Compound & System & Functional & Remark & Quadrupole coupling C_Q of ¹⁷O [MHz] & Field-gradient asymmetry η \\
\hline
amorphous In-Ga-Zn-O (In:Ga:Zn = 5:1:6) & O atom (bonded to 2 In and 2 Zn; 3.52 Å from the defect) at an O vacancy with one H 2.4 Å away (charge -1; as H on metal; the missing O was bonded to 1 In and 2 Zn; the metals nearest to the vacant site are Zn at 1.5 Å, Zn at 1.6 Å, In at 2.4 Å, Zn at 2.8 Å and Zn at 2.9 Å) & r2SCAN & such values missed their lab check; a learned potential made the glass; it may ionize in a larger cell; metals trap two of the electrons, and in HSE06 such forms are almost never as stable as charge +1; the sign means little, as η is near 1 & -2.69 & 0.93 \\